First-principles data

1. breakdown of Zn(C2H5)2* into Zn(C2H5)* and C2H5* on an Ru(0001) surface carrying a preadsorbed F layer of 11.8 atoms per nm², 1.02 nm² cell: r2SCAN+rVV10//rev-vdW-DF2 (remark: the same calculation in rev-vdW-DF2 missed its lab check on clean surfaces' barriers; only an estimate, as no saddle converged; a reactant or product has no intact minimum; the clean surface's value is doubtful; it binds differently on the clean surface) energy of the transition state less that on the clean surface, both relative to the gas -0.69 eV
2. reaction IrCp(CO)2* → Ir(CO)2* + (Cp)* on Ir(211) precovered with 5.5 H per nm², 1.82 nm² cell: r2SCAN+rVV10//rev-vdW-DF2 (remark: the same calculation in rev-vdW-DF2 missed its lab check on clean surfaces' barriers; the saddle is mainly another motion than the bond's breaking; the clean surface's value is doubtful) energy of the transition state less that on the clean surface, both relative to the gas 1.48 eV
3. reaction Rh(EtCp)(cod)* → Rh(EtCp)* + cod* on Rh(211) precovered with 7.9 O per nm², 1.78 nm² cell, cod: 1,5-cyclooctadiene: optB88-vdW//rev-vdW-DF2 (remark: the same calculation in rev-vdW-DF2 missed its lab check on clean surfaces' barriers; the layer rearranges into a higher form than its reference, and a lower one may exist; the clean surface was searched harder than the layer; DFT didn't follow the whole path; it binds differently on the clean surface; the clean surface's value is doubtful) energy of the transition state less that on the clean surface, both relative to the gas 2.52 eV
4. SiH2I2(ads) → SiHI2(ads) + H(ads) on Mo3Si(110) (Si termination, Br precoverage 7.4 nm⁻²), 1.35 nm² cell: optB88-vdW//rev-vdW-DF2 (remark: the same calculation in rev-vdW-DF2 missed its lab check on clean surfaces' barriers; the layer rearranges into a higher form than its reference, and a lower one may exist; only an estimate, as no saddle converged; it binds differently on the clean surface) energy of the transition state less that on the clean surface, both relative to the gas 2.23 eV